Simulation summary

1. crystalline InAlP2 (P-4m2) with 6.8×10²⁰ cm⁻³ of C impurities at 6.25% Al-site occupancy, ordered alloy, periodic array of neutral dopants, at the undoped r2SCAN lattice, a competing form, site symmetry -42m: r2SCAN (remark: not checked against measurements) energy relative to the preferred form with site symmetry m 0.24 eV, mean NN distance dNN of C 2.039 Å, off-centre displacement of carbon 0.00 Å, total spin moment per impurity 0.82 Bohr magnetons